Formula	Space group	System	Functional	Remark	Result
baddeleyite (zirconia)	-	C interstitial, charge +2, C1 symmetry, local vibrational mode: the 2nd highest of 3, an asymmetric O-C-O stretch	HSE06 at r2SCAN's lattice	its lab check passed, but had no case like this	harmonic wavenumber 1241 cm-1
4H-silicon carbide	-	F–B defect pair (F<sub>C</sub>–B<sub>C</sub>), 4H polytype, charge +2, Cs symmetry, local vibrational mode: the highest of 2, mainly a stretch of Si-B	RPBE at r2SCAN's lattice	may lie within the host's longitudinal optical band	harmonic wavenumber 980 cm-1
hydrogen-terminated silicon (111) with one hydrogen atom on every surface atom	-	band of the symmetric C-H stretch of CH3 bonded to N (3 modes per cell) at the reacting site after the step Si-H* + Hf(NEtMe)4 → Si-Hf(NEtMe)3* + HNEtMe, simulation cell of 1.2 nm²	r2SCAN+rVV10	the product may have lower forms	harmonic wavenumber (intensity-weighted mean) 2934 cm-1; anharmonic wavenumber (Morse estimate) 2798 cm-1; harmonic wavenumber with D in place of H 2105 cm-1
anatase titanium dioxide	I4<sub>1</sub>/amd, #141	H–Al defect pair (H<sub>i</sub>–Al<sub>Ti</sub>), charge 0, C1 symmetry, local vibrational mode: the 2nd highest of 2, a bend or wag of H across its bond to O	DFT-r2SCAN	-	harmonic wavenumber 980 cm-1; harmonic wavenumber (¹⁸O in place of ¹⁶O at an O 0.98 Å from the defect's H) 978 cm-1
(-111) facet of monoclinic HfO<sub>2</sub> hydroxylated to 2.3 terminal and 2.3 bridging OH sites per nm²	-	band of the skeletal bend at C bonded to C and three F (mixed with the skeletal bend at C bonded to C and two O; antisymmetric C-F stretch of CF bonded to C and two F; the 2nd highest in wavenumber of 4 such; one mode per cell) at the reacting site after the step OH* + CF3COOH → O2CCF3* + H2O, simulation cell of 1.3 nm²	r2SCAN+rVV10	such values missed their lab check in r2SCAN+rVV10; the product may have lower forms	harmonic wavenumber 618 cm-1; harmonic wavenumber with D in place of H 619 cm-1
hydroxylated bixbyite In<sub>2</sub>O<sub>3</sub>(111) slab carrying 3.4 bridge-bonded OH per nm²	-	band of the antisymmetric Hf-Cl stretch of Cl bonded to Hf (mixed with the skeletal bend at In bonded to six O; antisymmetric In-O stretch of OH bonded to three In; the lower in wavenumber of 2 such; one mode per cell) at the reacting site after the step O-H* + HfCl4 → O-HfCl3* + HCl, simulation cell of 1.8 nm²	DFT-PBEsol	such values missed their lab check in r2SCAN+rVV10; the product may have lower forms; less sure, as it couples to atoms that were held	harmonic wavenumber 293 cm-1
gaseous ReO2H	-	name: hydridodioxorhenium	ωB97X-D3(BJ)	a ground state's spin is unsure	harmonic wavenumber (mode 1 of 6 in ascending order) 155 cm-1; harmonic wavenumber (mode 2 of 6 in ascending order) 288 cm-1; harmonic wavenumber (mode 3 of 6 in ascending order) 718 cm-1; harmonic wavenumber (mode 4 of 6 in ascending order) 1020 cm-1; harmonic wavenumber (mode 5 of 6 in ascending order) 1083 cm-1; harmonic wavenumber (mode 6 of 6 in ascending order) 2094 cm-1
hydroxylated (0001) surface of α-Al<sub>2</sub>O<sub>3</sub> at a bridging OH coverage of 15.3 nm⁻²	-	band of the bend of OH bonded to two Al (the highest in wavenumber of 4 such; one mode per cell) at the reacting site after the step O-H* + O-HfCl3* → (O)2HfCl2* + HCl (earlier: HfCl4 binds at O-H and loses Cl as HCl), simulation cell of 1.4 nm²	r2SCAN+rVV10	such values missed their lab check in r2SCAN+rVV10; the product may have lower forms	harmonic wavenumber 1055 cm-1; harmonic wavenumber with D in place of H 786 cm-1
gaseous SnF2Br	-	name: bromodifluorotin	ωB97X-D3(BJ)	-	harmonic wavenumber (mode 1 of 6 in ascending order) 103 cm-1; harmonic wavenumber (mode 2 of 6 in ascending order) 135 cm-1; harmonic wavenumber (mode 3 of 6 in ascending order) 175 cm-1; harmonic wavenumber (mode 4 of 6 in ascending order) 269 cm-1; harmonic wavenumber (mode 5 of 6 in ascending order) 623 cm-1; harmonic wavenumber (mode 6 of 6 in ascending order) 625 cm-1
HZO	Pc, #7	H–La defect pair (H<sub>i</sub>–La<sub>Hf</sub>), polar orthorhombic phase, Hf and Zr in alternate (001) planes, charge 0, C1 symmetry, local vibrational mode: the 2nd highest of 2, a bend or wag of H across its bond to O	HSE06 at r2SCAN's lattice	-	harmonic wavenumber 976 cm-1
zinc-blende SiGe	-	H–B defect pair (H<sub>i</sub>–B<sub>Ge</sub>), an ordered alloy, charge 0, C3v symmetry, local vibrational mode: the 6th highest of 6, in a phonon gap	DFT-r2SCAN	its lab check passed, but had no case like this	harmonic wavenumber 274 cm-1; harmonic wavenumber (¹⁰B in place of ¹¹B at the defect's B) 275 cm-1; harmonic wavenumber (³⁰Si in place of ²⁸Si at a Si 1.63 Å from the defect's H) 270 cm-1
GaN(0001), with NH2 on three in four of the top Ga atoms and NH3 on the rest	-	band of the symmetric N-H stretch of weakly hydrogen-bonded NH2 bonded to Ga (6 modes per cell), 1.0 nm² cell	r2SCAN+rVV10	the slab has an unscreened polarization field	harmonic wavenumber (intensity-weighted mean) 3440 cm-1; harmonic wavenumber with D in place of H 2487 cm-1
adsorbate-free Cu(111)	-	band of the bend of NH bonded to C and two Cu (mixed with the skeletal bend at CH bonded to two C; skeletal bend at C bonded to two C and N; the 4th highest in wavenumber of 4 such; one mode per cell) at the reacting site after the step aniline → NHPh* + H* (aniline dissociates at a bond to H), simulation cell of 0.9 nm²	r2SCAN+rVV10	such values missed their lab check in r2SCAN+rVV10; the product may have lower forms	harmonic wavenumber 480 cm-1
β-Si3N4(0001) with 6.0 NH2 and 6.0 NH per nm²	-	band of the C-H stretch of CH3 bonded to N (mixed with the symmetric C-H stretch of CH2 bonded to C and N; the 4th highest in wavenumber of 4 such; 2 modes per cell) at the reacting site after the step N-H* + Hf(NEtMe)4 → N-Hf(NEtMe)3* + HNEtMe, 1.5 nm² cell	DFT-PBEsol	such values missed their lab check in r2SCAN+rVV10; the product may have lower forms	harmonic wavenumber (intensity-weighted mean) 2833 cm-1
beta-Ga2O3	C2/m	N on O's site next to a vacancy of Ga, charge +3, at a 4-fold site of Ga and a 3-fold site of O, C1 but nearly Cs symmetry, local vibrational mode: the 2nd highest of 3	HSE06 at r2SCAN's lattice	its lab check passed, but had no case like this; the defect's name may not fit its relaxed structure	harmonic wavenumber 1123 cm-1
otherwise H-covered Ge(001)-2×1, with its top layer of Si	-	band of the twist of SiH2 bonded to two Ge (one mode per cell) at the reacting site before the step Cl* + H* → HCl(g) (with both atoms from the first of two neighbouring top atoms that aren't dimerised (SiH-Cl and SiH-H); each site atom also has an outer H), 2.6 nm² cell	r2SCAN+rVV10	-	harmonic wavenumber 599 cm-1; harmonic wavenumber with D in place of H 425 cm-1
α-cristobalite SiO<sub>2</sub>(101) with a single-silanol density of 4.9 nm⁻²	-	band of the rock of CH3 bonded to N (the 2nd highest in wavenumber of 3 such; one mode per cell) at the reacting site after the step O-H* + Mo(NtBu)2(NMe2)2 → O-Mo(NtBu)2(NMe2)* + HNMe2, simulation cell of 1.6 nm²	rev-vdW-DF2	such values missed their lab check in r2SCAN+rVV10; the product may have lower forms	harmonic wavenumber 1106 cm-1
hydroxylated rutile SnO2(110), with 4.7 terminal OH and 4.7 bridging OH per nm²	-	band of the Sn-O stretch of OH bonded to Sn (mixed with the torsion of OH bonded to Sn; 6 modes per cell), simulation cell of 1.3 nm²	DFT-PBEsol	such values missed their lab check in r2SCAN+rVV10	harmonic wavenumber (intensity-weighted mean) 505 cm-1
wurtzite aluminum nitride	P6<sub>3</sub>mc, #186	Be–B defect pair (Be<sub>Al</sub>–B<sub>Al</sub>), charge -1, C1 symmetry, local vibrational mode: the only one, in a phonon gap	HSE06 at r2SCAN's lattice	its lab check passed, but had no case like this	harmonic wavenumber 597 cm-1
gaseous Sb(OH)	-	name: hydroxoantimony	ωB97X-D3(BJ)	-	harmonic wavenumber (mode 1 of 3 in ascending order) 628 cm-1; harmonic wavenumber (mode 2 of 3 in ascending order) 806 cm-1; harmonic wavenumber (mode 3 of 3 in ascending order) 3884 cm-1
gaseous PbH3⁺	-	singlet, cation of: lead trihydride	ωB97X-D3(BJ)	-	harmonic wavenumber (mode 1 of 6 in ascending order) 598 cm-1; harmonic wavenumber (mode 2 of 6 in ascending order) 598 cm-1; harmonic wavenumber (mode 3 of 6 in ascending order) 701 cm-1; harmonic wavenumber (mode 4 of 6 in ascending order) 1989 cm-1; harmonic wavenumber (mode 5 of 6 in ascending order) 2033 cm-1; harmonic wavenumber (mode 6 of 6 in ascending order) 2033 cm-1
gaseous MoOBr⁻	-	triplet, anion of: bromooxomolybdenum	ωB97X-D3(BJ)	a ground state's spin is unsure	harmonic wavenumber (mode 1 of 3 in ascending order) 116 cm-1; harmonic wavenumber (mode 2 of 3 in ascending order) 248 cm-1; harmonic wavenumber (mode 3 of 3 in ascending order) 989 cm-1
gaseous FCN⁺	-	doublet, cation of: cyanogen fluoride	ωB97X-D3(BJ)	-	harmonic wavenumber (mode 1 of 4 in ascending order) 419 cm-1; harmonic wavenumber (mode 2 of 4 in ascending order) 487 cm-1; harmonic wavenumber (mode 3 of 4 in ascending order) 1186 cm-1; harmonic wavenumber (mode 4 of 4 in ascending order) 2234 cm-1
gaseous MoOBr2	-	name: dibromooxomolybdenum	ωB97X-D3(BJ)	-	harmonic wavenumber (mode 1 of 6 in ascending order) 69 cm-1; harmonic wavenumber (mode 2 of 6 in ascending order) 101 cm-1; harmonic wavenumber (mode 3 of 6 in ascending order) 178 cm-1; harmonic wavenumber (mode 4 of 6 in ascending order) 270 cm-1; harmonic wavenumber (mode 5 of 6 in ascending order) 352 cm-1; harmonic wavenumber (mode 6 of 6 in ascending order) 1113 cm-1
gaseous Ga(O)H⁺	-	doublet, cation of: hydridooxogallium	ωB97X-D3(BJ)	-	harmonic wavenumber (mode 1 of 4 in ascending order) 467 cm-1; harmonic wavenumber (mode 2 of 4 in ascending order) 486 cm-1; harmonic wavenumber (mode 3 of 4 in ascending order) 770 cm-1; harmonic wavenumber (mode 4 of 4 in ascending order) 2194 cm-1
clean Si0.75Ge0.25(001)-2×1	-	band of the symmetric Si-Cl stretch of Cl bonded to Si (mixed with the Si-Si stretch of SiH bonded to two Cl and Si; one mode per cell) at the reacting site after the step SiH2Cl2(g) → SiHCl2* + H* (at the two atoms of one dimer (bare Si and bare Si)), 2.4 nm² cell	rev-vdW-DF2	the product may have lower forms	harmonic wavenumber 512 cm-1
gaseous MoCl2I	-	name: dichloroiodomolybdenum	ωB97X-D3(BJ)	-	harmonic wavenumber (mode 1 of 6 in ascending order) 56 cm-1; harmonic wavenumber (mode 2 of 6 in ascending order) 73 cm-1; harmonic wavenumber (mode 3 of 6 in ascending order) 92 cm-1; harmonic wavenumber (mode 4 of 6 in ascending order) 256 cm-1; harmonic wavenumber (mode 5 of 6 in ascending order) 422 cm-1; harmonic wavenumber (mode 6 of 6 in ascending order) 454 cm-1
gaseous ZrHCl⁺	-	doublet, cation of: chlorohydridozirconium	ωB97X-D3(BJ)	-	harmonic wavenumber (mode 1 of 3 in ascending order) 353 cm-1; harmonic wavenumber (mode 2 of 3 in ascending order) 499 cm-1; harmonic wavenumber (mode 3 of 3 in ascending order) 1839 cm-1
2H-tungsten disulfide	P6<sub>3</sub>/mmc, #194	H interstitial, 2H polytype, at the measured lattice, charge 0, Cs symmetry, local vibrational mode: the 4th highest of 4, mostly of atoms other than the defect's H, in a phonon gap	DFT-r2SCAN	its lab check passed, but had no case like this	harmonic wavenumber 240 cm-1; harmonic wavenumber (D in place of the defect's H) 233 cm-1; harmonic wavenumber (³⁴S in place of ³²S at an S 1.43 Å from the defect's H) 234 cm-1
adsorbate-free Ru(0001)	-	band of the Mo-Cl stretch of Cl bonded to Mo and Ru (one mode per cell) at the reacting site after the step MoOCl4 → MoOCl3* + Cl*, simulation cell of 1.0 nm²	r2SCAN+rVV10	such values missed their lab check in r2SCAN+rVV10; the product may have lower forms	harmonic wavenumber 320 cm-1
wurtzite ZnO	P63mc	C on O's site, charge -1, Cs symmetry, local vibrational mode: the 2nd highest of 3, mainly a stretch of Zn-C	DFT-r2SCAN	its lab check passed, but had no case like this; may lie within the host's longitudinal optical band	harmonic wavenumber 610 cm-1; harmonic wavenumber (¹³C in place of ¹²C at the defect's C) 591 cm-1
amorphous Si<sub>2</sub>N<sub>2</sub>O with 1.7 NH<sub>2</sub>/nm², 3.4 OH/nm² and 3.4 NH/nm²	-	band of the O-H stretch of OH bonded to Si (the lower in wavenumber of 2 such; one mode per cell), simulation cell of 1.2 nm²	DFT-PBEsol	such values missed their lab check in r2SCAN+rVV10; one small patch, and a learned potential made the glass	harmonic wavenumber 3457 cm-1